Compound	Case	Theory	Remark	Result
methylated amorphous SiO2 with 2.8 Si-CH3/nm² and 1.4 OH/nm² (model of SiOCH)	reaction [C9H17N2]* + Ru(tmm)(CO)3 → [C9H17N2]Ru(tmm)(CO)2* + CO (Ru(tmm)(CO)3 = tricarbonyl(trimethylenemethane)ruthenium) at a full inhibitor layer of 1,3-diisopropylimidazol-2-ylidene (bound by IiPr + H* → C9H17N2*; 0.7 per nm²), supercell area 1.45 nm², p_gas = 10 Pa	transition-state theory on optB88-vdW//r²SCAN+rVV10	not checked against measurements; a higher saddle may lie on the way; an upper limit; from a constrained structure, not a true saddle; one patch of a glass that a learned potential made; the slab may have a lower form; with estimated vibrations	activation energy of the reaction from the adsorbed state, from the local Arrhenius slope at 250 °C 2.57 eV; log10(k/s⁻¹) from the adsorbed state at 250 °C -11.6; log10 of the reactive uptake coefficient at 250 °C -23.0
W (110), bare	reaction WF6 → WF5* + F* at a full inhibitor layer of acetic acid (bound by AcOH → C2H3O2* + ½ H2; 7.4 per nm²), less one molecule per cell,, supercell area 1.48 nm², p_gas = 10 Pa	transition-state theory on optB88-vdW//r²SCAN+rVV10	not checked against measurements; from a constrained structure, not a true saddle; the adsorbed precursor is ionized, so this holds only at about one per cell; the inhibitors move aside, over an unknown barrier; with estimated vibrations	activation energy of the reaction from the adsorbed state, from the local Arrhenius slope at 400 °C 2.31 eV; log10(k/s⁻¹) from the adsorbed state at 400 °C -6.3; log10 of the site-normalized forward reaction rate in s⁻¹ at 400 °C, treating the reaction as irreversible -10.2
Ru (0001), bare	reaction Rh(acac)3 → C15H20O6Rh* + H* (by C-H scission; Rh(acac)3 = tris(acetylacetonato)rhodium) at a full inhibitor layer of aniline (bound by aniline → C6H6N* + ½ H2; 1.9 per nm²), supercell area 1.57 nm², p_gas = 10 Pa	transition-state theory on rev-vdW-DF2//r²SCAN+rVV10	not checked against measurements; with estimated vibrations	activation energy of the reaction from the adsorbed state, from the local Arrhenius slope at 250 °C 0.47 eV; log10(k/s⁻¹) from the adsorbed state at 250 °C 4.6; log kb (base 10, backward reaction, s⁻¹) at 250 °C 5.6; log10 of the reactive uptake coefficient at 250 °C -7.3
bare TiN(100)	reaction [C3H3N2]* + Ru(tmm)(CO)3 → [C3H3N2]Ru(tmm)(CO)2* + CO (Ru(tmm)(CO)3 = tricarbonyl(trimethylenemethane)ruthenium) at a full inhibitor layer of imidazole (bound by imidazole → C3H3N2* + ½ H2; 3.9 per nm²), less one molecule per cell,, 1.78 nm² cell, gas at 10 Pa	transition-state theory on optB88-vdW//r²SCAN+rVV10	not checked against measurements; an unconfirmed saddle; with estimated vibrations	activation energy of the reaction from the adsorbed state, from the local Arrhenius slope at 250 °C 1.31 eV; log10(k/s⁻¹) from the adsorbed state at 250 °C 0.4; log kb (base 10, backward reaction, s⁻¹) at 250 °C 7.6; log10 of the reactive uptake coefficient at 250 °C -5.3
monoclinic HfO2(-111) hydroxylated to 2.3 OH/nm² at terminal sites and 2.3 OH/nm² at bridging sites	reaction [C4H9S]* + MoO2Cl2 → Cl* + [C4H9S]MoO2Cl* at a full inhibitor layer of butanethiol (bound by BuSH + OH* → C4H9S* + H2O; 3.8 per nm²), less one molecule per cell,, supercell area 1.31 nm², p_gas = 10 Pa	transition-state theory on rev-vdW-DF2//r²SCAN+rVV10	not checked against measurements; from a constrained structure, not a true saddle; with estimated vibrations	activation energy of the reaction from the adsorbed state, from the local Arrhenius slope at 400 °C 0.91 eV; log10(k/s⁻¹) from the adsorbed state at 400 °C 6.4; log10 of the site-normalized forward reaction rate in s⁻¹ at 400 °C, treating the reaction as irreversible 4.0
Cu (111), bare	reaction Ru(EtCp)2 → C14H17Ru* + H* (by C-H scission; Ru(EtCp)2 = bis(ethylcyclopentadienyl)ruthenium) at a full inhibitor layer of butanoic acid (bound by nPrCOOH → C4H7O2* + ½ H2; 6.1 per nm²), less one molecule per cell,, supercell area 1.48 nm², p_gas = 10 Pa	transition-state theory on optB88-vdW//r²SCAN+rVV10	not checked against measurements; an unconfirmed saddle; the inhibitors move aside, over an unknown barrier; with estimated vibrations	activation energy of the reaction from the adsorbed state, from the local Arrhenius slope at 250 °C 2.17 eV; log10(k/s⁻¹) from the adsorbed state at 250 °C -7.0; log kb (base 10, backward reaction, s⁻¹) at 250 °C 9.4; log10 of the reactive uptake coefficient at 250 °C -19.1